First-principles data

Formula & Space group & System & Functional & Remark & Result \\
\hline
monoclinic hafnium dioxide & - & $\mathrm{Ni_{i}}$ defect, charge +1, spin 1/2, about Ci symmetry, nucleus: O with 1 Ni at 1.98 Å and 3 Hf at 2.09 to 2.17 Å, 1.98 Å from the atom with the most spin, mean of 2 alike & DFT-HSE06 & - & principal ¹⁷O hyperfine value (smallest in size) -19.1 MHz; principal ¹⁷O hyperfine value (middle in size) -19.3 MHz; principal ¹⁷O hyperfine value (largest in size) -39.4 MHz; core-polarization part of the isotropic ¹⁷O hyperfine coupling 4.46 MHz \\
single Rh vacancy on Al-terminated RhAl(210) (CsCl type) & - & ideal cut, lowest-energy termination & DFT-PBEsol & not checked against measurements & effective formation energy (against the bulk, stoichiometric crystal at 300 °C) 0.93 eV \\
a-InGaZnO (In:Ga:Zn = 4:2:3) & - & O atom (bonded to 2 In and 2 Zn; 3.72 Å from the defect) at interstitial H (charge -1; as a hydroxyl; nearest metals In at 2.4 Å, In at 2.5 Å, Ga at 2.9 Å, Ga at 2.9 Å and In at 3.1 Å) & DFT-r2SCAN & not checked against measurements; a learned potential made the glass; it may ionize in a larger cell; metals trap two of the electrons, and in HSE06 such forms are almost never as stable as charge +1; includes a lasting rearrangement of the glass; without the cell's charged background, about 0.2 eV higher per unit of positive charge; with the core hole its sign may differ & initial-state O 1s binding-energy shift (relative to its element's mean in the defect-free film) -0.33 eV; initial-state O 1s binding-energy shift (relative to the same atom without the defect) -0.06 eV \\
a shorted capacitor of tetragonal (P4mm) BaTiO3 (001) between Pt(001) electrodes & - & 9 cation planes thick, ending in TiO2, fcc Pt strained to fit the film, abrupt single-domain model, polarity named as it started & HSE06 band edges on the r2SCAN+rVV10 line-up & this method missed its lab check; the film is so thin that its interfaces distort its middle; the film lost most of its polarization as it relaxed; carriers spilled into the film in r2SCAN+rVV10, so barriers and fields reflect a pinned band edge, not the interface & electron barrier (interface that the polarization points away from) 0.39 eV; electron barrier (interface that the polarization points toward) 0.34 eV; hole barrier (interface that the polarization points away from) 2.89 eV; hole barrier (interface that the polarization points toward) 2.95 eV \\
fluorite PtAl$_2$(110) slab carrying one H adatom per surface supercell & - & 148 Å² surface cell & PBEsol+SOC + Boltzmann transport & the same calculation in r2SCAN missed its lab check on pure metals & diffuseness 1 - p of electron scattering (share of drift momentum lost, 0 if specular) 0.470; added resistivity times thickness per surface of a thick film (averaged over current directions) 7.25 μΩ cm nm; added resistivity times thickness per surface of a thick film (current along [1-10]) 6.34 μΩ cm nm; added resistivity times thickness per surface of a thick film (current along [001]) 8.17 μΩ cm nm; diffuse-scattering cross-section per defect 18.8 Å²; rise in resistivity times thickness over the clean surface's, scaled to one defect per nm² 2.90 μΩ cm nm \\
CH$_3$C(CH$_2$)OH adsorbed on the Ni(111) surface & - & - & RPBE//rev-vdW-DF2 & the same calculation in rev-vdW-DF2 missed its lab check & adsorption energy (negative if bound) 0.07 eV; formation energy (against CH4(g), H2O(g) and H2(g)) 3.79 eV \\
reaction TaCp(CO)4* → TaCp(CO)3* + CO* on Si-terminated TaSi2(10-12) & - & - & harmonic transition-state theory on optB88-vdW//rev-vdW-DF2 & the same calculation in rev-vdW-DF2 missed its lab check on barriers; the surface itself rearranges; no saddle, and the path may rise further & log10 of the forward rate constant in s⁻¹ (200 °C) 8.8; log10 of the forward rate constant in s⁻¹ (300 °C) 9.3; log10 of the forward rate constant in s⁻¹ (400 °C) 9.7; log10 of the backward rate constant in s⁻¹ (300 °C, per site at unit coverages) -5.3 \\
lanthanum- and yttrium-doped Pca2_1 ZrO$_2$ with the two dopants on 3.12% and 3.12% of the cation sites respectively and 1.56% of the O sites vacant for charge compensation & - & stress-free, one quasi-random Zr30LaYO63 cell & DFT (LDA) & not checked against measurements & mean optical permittivity 5.44 \\
the gas-phase ion-pair formation e⁻ + AlCl(OH2) → Al(OH2)⁺ + Cl⁻ + e⁻ & - & - & B2GP-PLYP-D3(BJ)//ωB97X-D3(BJ) & not checked against measurements & thermochemical threshold energy at 0 K 6.63 eV \\
tantalum metal & Im$\bar{3}$m, No. 229 & step along [1-10] on the (110) surface, unreconstructed, one layer high, from the vicinal (5 5 -2) surface with terraces 8.2 Å wide & r2SCAN+rVV10 on rescaled PBEsol geometries & this method missed its lab check; run without spin, though a magnetic state lies lower & step formation energy per period 958 meV; step formation energy per length 205.0 meV/Å \\
first intermediate in the aqueous cleavage of the Si-O bond of Si(OSiH3)(OH)2-OSiH3 (a cluster model of SiO2) by two HF & - & 3 further explicit waters, etchant at 1 mol/L, its parts already together, associative path; at this point: adduct & B3LYP-D4/C-PCM & - & Si-O distance (bond to the leaving group) 1.768 Å; Si-F distance (new bond) 1.740 Å; angle between the new bond and the bond to the leaving group 179 degrees \\
Si2N2O & Cmc21 & C on N's site next to a vacancy of O, charge 0, spin 1/2, about C1 symmetry, nucleus: N with 3 Si at 1.72 to 1.73 Å, 2.8 Å from the atom with the most spin & DFT-HSE06 & - & net p spin on the atom (in its PAW sphere) 0.023 electrons \\
AlH$_3$ adsorbed on the Al/Sc-terminated Al$_3$Sc(111) surface & - & - & r2SCAN+rVV10//rev-vdW-DF2 & the same calculation in rev-vdW-DF2 missed its lab check on binding energies; some starts fell apart, so it may be short-lived & harmonic free energy of adsorption at 10 Pa (200 °C) -0.96 eV; harmonic free energy of adsorption at 10 Pa (300 °C) -0.72 eV; harmonic free energy of adsorption at 10 Pa (400 °C) -0.49 eV \\
single-layer GeS with the SnS-type structure & - & at +4% strain along the zigzag axis with the other axis held, in a form with no polar shift, on the polar form's lattice & DFT (LDA) & not checked against measurements & energy relative to the polar form 80.27 meV per 4-atom cell \\
reaction 5 Ta((CH3)3CN)(N(CH3)2)3(g) + 29/2 Si2Cl6(g) → Ta5Si3(s) + 5 CH3C(CH2)CH3(g) + 10 CH3NCH2(g) + 26 SiCl2(g) + 10 HCN(g) + 35 HCl(g) & - & - & rev-vdW-DF2 & this method missed its lab check, putting depositions too far uphill & electronic reaction energy 99.13 eV; reaction free energy with each gas at 1 bar (200 °C) 42.53 eV; reaction free energy with each gas at 1 bar (300 °C) 32.23 eV; reaction free energy with each gas at 1 bar (400 °C) 21.97 eV \\
β-Si3N4(0001) with 6.0 OH and 6.0 NH per nm², carrying the product of Ru(dmbd)(CO)3 → Ru(dmbd)(CO)2* + CO & - & reaction Ru(dmbd)(CO)2* + H2 → Ru(dmbd)(CO)(H2)* + CO, 1.50 nm² cell & r2SCAN+rVV10 & not checked against measurements; the reference surface relaxed to a lower form; the slab has a lower form & transition-state energy (relative to the separated reactants) 1.58 eV; largest barrier from a minimum on the path itself 1.76 eV; reaction energy (from the separated reactants to the adsorbed products) 1.33 eV; reaction energy (from the separated reactants to the separated products) 1.42 eV; desorption energy of the gaseous product 0.09 eV \\
interfacial Si dangling bond (O₂Si back-bonds) at the Si(001)/SiO$_2$ interface, structural model 2 & - & 0.9 Å into the amorphous SiO2 from interface 1, total charge 0, reaction: Si• + HCl → Si-Cl + H & r2SCAN + harmonic transition-state theory & one path at one site in one model; a route with other bond changes is lower; only H's modes are counted; no tunnelling; not checked against measurements & kinetic isotope effect on the forward rate, hydrogen over deuterium (at 125 °C) 4.3; kinetic isotope effect on the forward rate, hydrogen over deuterium (at 400 °C) 2.4; kinetic isotope effect on the reverse rate, hydrogen over deuterium (at 125 °C) 1.4; kinetic isotope effect on the reverse rate, hydrogen over deuterium (at 400 °C) 1.4 \\
uncovered (0001) face of ruthenium & - & surface Ru atom (bonded to 9 Ru, and to S of the adsorbate; level with the adsorbate-free surface's top heavy atom; one of 2 alike) beside reacted HexSH (split into C6H13S (on Ru) and H (on Ru)), coverage 0.99 per nm² & PBEsol ΔSCF on r2SCAN+rVV10 geometries & its lab check passed, but had no case like this; other products may be lower & core-level Ru 3d5/2 binding energy (from the Fermi level, calibrated to one measured line) 279.73 eV; core-level Ru 3d5/2 binding-energy shift (relative to the substrate's own line) -0.26 eV \\
a 3-layer stack of GaS in AbbA BccB AbbA stacking & - & sites lettered from the bottom, anions in capitals & rev-vdW-DF2 & not checked against measurements & spacing between the facing atomic planes of layers 1 and 2 (from the bottom) 3.124 Å; spacing between the facing atomic planes of layers 2 and 3 (from the bottom) 3.124 Å \\
molybdenum phosphide & P$\bar{6}$m2, No. 187 & free-standing 0.48 nm thick (0001) film, 3 atomic layers, both faces P-terminated & DFT-r2SCAN & this method missed its lab check on elements' work functions & work function 5.64 eV \\
interstitial N at the Σ5 (310)[001] symmetric tilt grain boundary in NiAl with the CsCl structure & - & one solute atom per 0.78 nm² & RPBE & not checked against measurements & Rice-Wang change in the work of separation per solute atom (negative if embrittling) (solute at its most stable site on either fracture surface) -1.03 eV \\
SiO$_2$/4H-SiC stack with (0001) and (000-1) interfaces (model 4) & - & C atom (bonded to 1 C at 1.65 Å and 3 Si at 1.89 to 1.94 Å; 1.1 Å from the defect's centre; 1.3 Å into the 4H-SiC from the interface at the Si face (0001) of 4H-SiC) at a regular C-C bond with added H (charge +1; 0.2 Å into the 4H-SiC from the interface at the Si face (0001) of 4H-SiC) in a stack & r2SCAN ΔSCF on HSE06 geometries & atoms' shifts narrowly missed their lab check; one small model of the interface; the passivant doesn't stay bonded at the defect & core-level C 1s binding-energy shift (relative to the same atom without the defect) 0.64 eV \\
amorphous In-Ga oxide (In:Ga = 3:1) & - & O atom (bonded to 2 In and 1 Ga; 2.48 Å from the defect) at interstitial H (charge -1; as H on metal; nearest metals Ga at 1.7 Å, In at 1.7 Å, Ga at 2.6 Å, In at 2.9 Å and In at 3.4 Å) & DFT-r2SCAN & such values missed their lab check; a learned potential made the glass; usually not the lowest form at this charge; includes a lasting rearrangement of the glass & quadrupole coupling C_Q of ¹⁷O 5.75 MHz; field-gradient asymmetry η 0.67 \\
AlN (wurtzite), Zn content 25% and Ti content 25% of cation sites & - & stress-free, one quasi-random Al24Zn12Ti12N48 cell, uniform polarization reversal through the layered hexagonal structure & HSE06 on r2SCAN+rVV10 geometries & - & calculated band gap (at the transition state) 1.58 eV \\